Simulation summary

Y4N2S3 (C2/m) / PBE / calculated band gap 1.44 eV
Li<sub>2</sub>MnO<sub>2</sub> (Fdd2) / a study of an altermagnet's splitting in HSE06 (with r²SCAN's k-mesh correction) (remark: from a coarse k-mesh) / mean altermagnetic splitting in HSE06 0.036 eV
RbKSiF<sub>6</sub> (P6<sub>3</sub>mc) / r2SCAN / magnetic moment 0.00 μB/atom
IrO2F2 (Cc) / r2SCAN / volume 12.5 Å³/atom